Simulation summary

## MoSnS<sub>4</sub> (P2<sub>1</sub>/m, No. 11), -0.5% biaxial strain in the (001) plane
RPBE results
DOS within ~0.4 eV of E<sub>F</sub>: 0.245 states/eV per atom

## ferroelectric lithium tantalate, +0.8% uniaxial strain along [0001]
GGA-PBEsol results
total energy per atom referenced to zero strain: 0.479 meV/atom
uniaxial stress (tension positive): 1.785 GPa